First-principles data

According to r²SCAN, Ru4C (ruthenium carbide) in #10 has an energy of formation of 0.1 eV/atom. At the r²SCAN level, BaGa3O5Sb in #76 shows an energy of formation of -1.8 eV/atom. According to r²SCAN, ZnGa2S4 (zinc gallium sulfide) in #160 has a shear modulus of 23 GPa and a Young's modulus of 60 GPa. According to r²SCAN, Mn2SbAs in P-6m2 has a bulk modulus of 57 GPa. At the r²SCAN level, AlTiTaN4 in Imma shows a theoretical band gap of 0.0 eV. At the r²SCAN level, Nd2NiPtO6 (neodymium nickel platinum oxide) in #14 shows a bulk modulus of 183 GPa. According to r²SCAN+rVV10, the (40-1) surface of Co2PdTa4Se12 in C2/m (no spin) has a work function of 5.3 eV. At the r²SCAN+rVV10 level, GeB2Se5 in P-4m2 shows an energy of formation of 0.0 eV/atom. At the r²SCAN level, the Fe-Pd-Cu-Al compound Fe6PdCuAl8 in #123 (remark: the magnetic order is undecided) shows a largest atomic moment of 2.52 μB, a magnetisation of 0.27 T, a size of the spin polarisation at Fermi level of 28 % and a lead of parallel spins over the best other order of -67 meV per magnetic atom. According to r²SCAN+U, Fe3AlF12 in C2 has a volume of 16 Å³/atom. At the r²SCAN level, Ba4CoFeN4 (barium cobalt iron nitride) in #62 shows a density of 5.54 g/cm³, an energy above competing phases of 80 meV/atom and a cohesive energy of 4.27 eV/atom. At the r²SCAN level, LiNbO3-type O3SnZn in #161 shows a bulk modulus of 195 GPa. According to r²SCAN+U+rVV10, GeO7W2 in #14 (remark: the magnetic order is undecided) has a net moment of 0.0 μB/atom. According to r²SCAN, CrNiSi2 in C2/m has a density of 5.51 g/cm³, an energy above competing phases of 95 meV/atom, a cohesive energy of 4.65 eV/atom and a states at Fermi level of 0.41 per eV per atom. At the r²SCAN level, Gd2MoO5 in C2/m (remark: the magnetic order is undecided) shows a largest atomic moment of 6.86 μB and a magnetisation of 0.00 T. At the r²SCAN level, antiperovskite Ca3OSn in #221 shows a density of 3.79 g/cm³, an energy above competing phases of -60 meV/atom and a cohesive energy of 4.28 eV/atom. According to r²SCAN, Li2Lu3Si3 (lithium lutetium silicide) in #63 has a bulk modulus of 69 GPa. According to r²SCAN+rVV10, AlHgSb3Si in #129 has a net moment of 0.0 μB/atom. At the r²SCAN level, MgNi2H3 (magnesium nickel hydride) in #64 shows a density of 5.29 g/cm³, an energy above competing phases of -18 meV/atom, a cohesive energy of 3.20 eV/atom and a states at Fermi level of 0.19 per eV per atom. According to r²SCAN+U, CaCu3GeO12Tc3 in #148 has a theoretical band gap of 1.0 eV. At the r²SCAN level, Cu2O3Si in #19 shows a net moment of 0.0 μB/atom. At the LDA against the same mixture relaxed again level, Co7Al in Im-3m (compare: mixture) shows an energy in LDA above the mixture of its competing phases of 139 meV per atom. At the r²SCAN level, the (001) surface plane of Fe-Ir compound Fe4Ir in #87 shows a work function of 4.0 eV. At the r²SCAN+rVV10 level, the (001) surface of CsRbCu4F12 in I-4m2 shows a surface energy of 0.7 J/m2.